Calculated properties

formula, case, method, remark, log10(rate on TiN(100) / rate on SiO₂) at 250 °C
bare TiN(100) versus amorphous SiO2 with 4.1 OH per nm², "initial uptake of WCl5 after the inhibitor (dimethylamino)trimethylsilane (100 Pa; a layer with a one-molecule gap in each cell wherever it stays), precursor at 10 Pa", transition-state theory on rev-vdW-DF2//r2SCAN+rVV10 (no better than guessing on published processes), "this method missed its lab check on sticking probabilities; first steps on ideal surfaces, not a film's selectivity; one patch of a glass that a learned potential made; the slab has a lower form; this approach missed its lab check on selectivity", 5.6